Computed values

With r2SCAN, we obtain for the (310) surface of Hf2CuGa3 (space group Cm) a surface energy of 1.66 J/m2.
Calculations on tetragonal YB4(111) (space group P4/mbm, no. 127) with r2SCAN yield a surface energy of 2.09 J/m2.
Calculations on the (121) surface of BaHgSe2 (space group Pmc21) with r²SCAN+rVV10 yield a surface energy of 0.53 J/m2.
With r2SCAN, we obtain for hexagonal PbCdCa(11-21) (space group P-62m, no. 189) (another cut of the same face) a surface energy of 0.70 J/m2.
With r2SCAN, we obtain for tetragonal Cu2SrAs2(001) (space group I4/mmm, no. 139) a surface energy of 0.63 J/m2.
Calculations on trigonal Be4MgTe5(11-20) (space group P3m1, no. 156) with r²SCAN+rVV10 yield a surface energy of 0.40 J/m2.
With r2SCAN, we obtain for orthorhombic AgAsS(010) (space group Pnma, no. 62) a surface energy of 0.40 J/m2.
With r2SCAN, we obtain for hexagonal TlPdLa(20-21) (space group P-62m, no. 189) a surface energy of 0.94 J/m2.
With PBEsol, we obtain for orthorhombic Co3Sc2Ge5(061) (space group Cmc21, no. 36) (treated as non-magnetic) a surface energy of 1.55 J/m2.
Calculations on perovskite MoCaO3(210) with r²SCAN+U+rVV10 yield a surface energy of 1.66 J/m2.
Calculations on rhombohedral Au7CaBa12(10-10) (space group R-3, no. 148) with r2SCAN yield a surface energy of 0.44 J/m2.
With r2SCAN, we obtain for cubic RhFeNb6(201) (space group Pm-3, no. 200) a surface energy of 2.56 J/m2.
Calculations on monoclinic BaLi3Ge2(40-1) (space group C2/m, no. 12) with r2SCAN yield a surface energy of 0.42 J/m2.
Calculations on orthorhombic Al5Ge(110) (space group Cmmm, no. 65) with r2SCAN yield a surface energy of 0.83 J/m2.
With r²SCAN+rVV10, we obtain for hexagonal InLu2(10-10) (space group P63/mmc, no. 194) a surface energy of 1.36 J/m2.
With r2SCAN, we obtain for orthorhombic HgNaAsO4(111) (space group Cmcm, no. 63) (remark: perhaps lowered by a distortion) a surface energy of 0.41 J/m2.
With RPBE, we obtain for trigonal SnInSb(01-12) (space group P3m1, no. 156) (remark: perhaps lowered by a distortion) a surface energy of 0.20 J/m2.
Calculations on orthorhombic AlYC(130) (space group Cmcm, no. 63) with r²SCAN+D4 yield a surface energy of 1.48 J/m2.
Calculations on the (100) surface of Ba7Ca(O2)8 (space group Cm) with PBEsol yield a surface energy of 0.30 J/m2.
With r2SCAN, we obtain for the (001) surface of LaPtSi2 (space group Cmcm) a surface energy of 1.23 J/m2.
Calculations on hexagonal Mg3Ca4H14(20-21) (space group P-62m, no. 189) with r2SCAN yield a surface energy of 0.70 J/m2.
Calculations on the (021) surface of Ge2Te2S (space group Cmc21) with r²SCAN+rVV10 yield a surface energy of 0.32 J/m2.
With r²SCAN+rVV10, we obtain for cubic ThTe(110) (space group Pm-3m, no. 221) a surface energy of 1.11 J/m2.
Calculations on beta-Ta(301) (space group P42/mnm, no. 136) with r2SCAN yield a surface energy of 2.85 J/m2. As measured, Ta (Im-3m) has a mean surface energy of 2.5 J/m² (solid-vapor, at the melting point).
With r2SCAN, we obtain for rhombohedral SmGeO(01-12) (space group R-3m, no. 166) a surface energy of 1.01 J/m2.
Calculations on hexagonal NbNaO2(0001) (space group P63/mmc, no. 194) with r2SCAN (remark: may be polar) yield a surface energy of 1.92 J/m2.
With r2SCAN, we obtain for orthorhombic Ga3Ni4Y2(021) (space group Cmce, no. 64) (treated as non-magnetic) a surface energy of 1.42 J/m2.
With r²SCAN+rVV10, we obtain for the (100) surface of ScSbO4 (space group Pbcn) a surface energy of 1.44 J/m2.
With RPBE, we obtain for triclinic Ag17Cu23(01-1) (space group P1, no. 1) a surface energy of 0.81 J/m2.
Calculations on the (02-21) surface of Ag4Mn3O8 (space group R32) with r²SCAN+U (remark: may be polar) yield a surface energy of 1.30 J/m2.
Calculations on monoclinic C12N2F10(100) (space group C2/c, no. 15) with r²SCAN+rVV10 yield a surface energy of 0.11 J/m2.
Calculations on the (100) surface of Na7Sr8CaMn8H48 (space group F222) with r2SCAN yield a surface energy of 0.39 J/m2.